Computed values

crystal & space group & case & functional & remark & result \\
\hline
Co$_{4}$SiGe & Pmc2$_{1}$ & - & DFT-LDA & - & density of states within about 0.4 eV of the Fermi level 1.056 states/eV per atom; spin polarisation near the Fermi level -2.66 %; largest spin moment on one atom 0.104 μB \\
Hf$_{3}$ZrN$_{4}$ & Imm2 & Pb$_{Hf}$ (site 1 of 2), 16.7% Pb substitution & DFT (PBEsol) & - & density of states within about 0.4 eV of the Fermi level 0.282 states/eV per atom \\
Pt3TeSSe4 & Cm & - & GFN1-xTB (tight binding) & - & density of states within about 0.4 eV of the Fermi level 0.192 states/eV per atom \\
Si3C & Imm2 & neutral H interstitial, 40-atom cell & GFN1-xTB (tight binding) & - & density of states within about 0.4 eV of the Fermi level 0.114 states/eV per atom \\
SnGeSi$_{4}$ & Cm & - & r2SCAN meta-GGA & - & density of states within about 0.4 eV of the Fermi level 0.029 states/eV per atom \\
PtPd$_{2}$NiSi$_{2}$Ge$_{2}$ & Pm & - & LAK & - & density of states within about 0.4 eV of the Fermi level 0.261 states/eV per atom \\
Co$_{2}$NiSi$_{6}$ & P$\bar{3}$m1 & - & DFT-LDA & - & density of states within about 0.4 eV of the Fermi level 0.226 states/eV per atom \\
Zr8C3N5 & Cmm2 & - & DFT (PBEsol) & - & density of states within about 0.4 eV of the Fermi level 0.264 states/eV per atom \\
Ge$_{3}$C & P3m1 & neutral Va$_{C}$ (site 1 of 2), 32 atoms per supercell & DFT (PBE) & - & density of states within about 0.4 eV of the Fermi level 0.194 states/eV per atom \\
PdNiSi$_{2}$ & Pmc2$_{1}$ & Li$_{Pd}$, 12.5% Li substitution & DFT-LDA & - & density of states within about 0.4 eV of the Fermi level 0.286 states/eV per atom \\
Si$_{2}$CGe & P3m1 & - & revPBE & - & density of states within about 0.4 eV of the Fermi level 0.211 states/eV per atom \\
SnSiGe$_{2}$ & P3m1 & substitutional vanadium impurity at the Sn site, doped at 1 in 9, biaxially strained by +2% in the (0001) plane & r2SCAN meta-GGA & - & density of states within about 0.4 eV of the Fermi level 0.136 states/eV per atom; spin polarisation near the Fermi level 24.60 %; net spin moment of the cell 1.605 μB; largest spin moment on one atom 1.592 μB \\
thorium (Th) & Fm$\bar{3}$m & - & r2SCAN meta-GGA & - & density of states within about 0.4 eV of the Fermi level 1.204 states/eV per atom \\
tricopper phosphide (Cu$_{3}$P) & P$\bar{3}$c1 & - & DFT (PBE) & - & density of states within about 0.4 eV of the Fermi level 0.157 states/eV per atom \\
Si6C5Ge & Pmm2 & neutral Ge-on-C antisite (site 3 of 3), 48-atom cell & DFT (PBEsol) & - & density of states within about 0.4 eV of the Fermi level 0.082 states/eV per atom \\
CoNi3Si8 & Pmmm & Sn substituting for Si (next to 1 Co and 3 Ni), 1 in 16 & optB88-vdW & - & density of states within about 0.4 eV of the Fermi level 0.237 states/eV per atom \\
ZrNbN$_{2}$ & Pmma & O$_{N}$ (next to 2 Nb and 4 Zr), 25% O substitution & r2SCAN meta-GGA & - & density of states within about 0.4 eV of the Fermi level 0.299 states/eV per atom \\
Heusler Ni$_{2}$MnSn & Fm$\bar{3}$m & Mg$_{Mn}$, 25% Mg substitution & vdW-DF-cx & - & density of states within about 0.4 eV of the Fermi level 0.598 states/eV per atom; spin polarisation near the Fermi level -17.79 %; net spin moment of the cell 11.71 μB; largest spin moment on one atom 3.375 μB \\
half-Heusler VCoSb & - & W$_{V}$, on 1 of 8 sublattice sites & vdW-DF-cx & - & density of states within about 0.4 eV of the Fermi level 0.993 states/eV per atom; spin polarisation near the Fermi level 84.63 %; net spin moment of the cell 8.997 μB; largest spin moment on one atom 1.570 μB \\
silicon ditelluride (SiTe$_{2}$) & - & neutral Va$_{Si}$ in a sheet, 36 atoms per supercell & DFT (PBE) & doubtful & density of states within about 0.4 eV of the Fermi level 0.529 states/eV per atom \\
diplatinum silicide (Pt$_{2}$Si) & I4/mmm & neutral Pt$_{Si}$, 24 atoms per supercell & DFT (PBEsol) & - & density of states within about 0.4 eV of the Fermi level 0.394 states/eV per atom \\
SrRuO3 & I4/mcm & N substituting for O (6-fold site), 4.17% N & DFT-LDA & - & density of states within about 0.4 eV of the Fermi level 0.617 states/eV per atom; spin polarisation near the Fermi level -11.02 %; net spin moment of the cell 9.463 μB; largest spin moment on one atom 1.084 μB \\
Li$_{2}$NbOsO$_{6}$ & R$\bar{3}$ & Bi$_{Nb}$, on 1 of 4 sublattice sites & DFT-LDA & - & density of states within about 0.4 eV of the Fermi level 0.446 states/eV per atom; spin polarisation near the Fermi level 1.30 % \\
VMo3Te8 & Pm & P substituting for Te (site 4 of 8), 1 in 16 & r2SCAN meta-GGA & - & density of states within about 0.4 eV of the Fermi level 0.386 states/eV per atom \\
Nb2W2S5Se3 & P3m1 & Bi substituting for S (site 1 of 5), 1 in 15 & PBE+D3(BJ) & - & density of states within about 0.4 eV of the Fermi level 0.326 states/eV per atom \\
TaNbN$_{2}$ & Pmm2 & - & optB88-vdW & - & density of states within about 0.4 eV of the Fermi level 0.093 states/eV per atom \\
hcp nickel & - & Cu$_{Ni}$, 4.17% Cu substitution & DFT (PBEsol) & - & density of states within about 0.4 eV of the Fermi level 1.610 states/eV per atom; spin polarisation near the Fermi level -67.68 %; net spin moment of the cell 14.41 μB; largest spin moment on one atom 0.678 μB \\
TiTaSi$_{4}$ & F222 & Ge$_{Si}$ (14-fold site), on 1 of 24 sublattice sites & r2SCAN meta-GGA & - & density of states within about 0.4 eV of the Fermi level 0.261 states/eV per atom \\
TaSi & Fm$\bar{3}$m & - & DFT (PBE) & - & density of states within about 0.4 eV of the Fermi level 0.609 states/eV per atom \\
TiMoAl$_{6}$ & C2/m & neutral Mo$_{Al}$ (next to 8 Al, 1 Mo and 3 Ti), 24 atoms per supercell & r2SCAN meta-GGA & - & density of states within about 0.4 eV of the Fermi level 0.405 states/eV per atom \\
Pd$_{5}$PtGe$_{3}$ & Amm2 & - & r2SCAN meta-GGA & - & density of states within about 0.4 eV of the Fermi level 0.231 states/eV per atom; energy of mixing from Pt2Ge and Pd2Ge in the P-62m structure -21.56 meV/atom \\
Sn4S7Te & P3m1 & Al substituting for Sn (site 4 of 4), 6.25% Al & rev-vdW-DF2 & - & density of states within about 0.4 eV of the Fermi level 0.234 states/eV per atom \\